ordered Sc₀.₇₅In₀.₂₅N (P4/mmm), [100] axis strained uniaxially by -1%
functional: PET-MAD-S 1.6 (machine-learned potential)
lowest zone-centre optic mode frequency (negative when imaginary): 129.3 cm^-1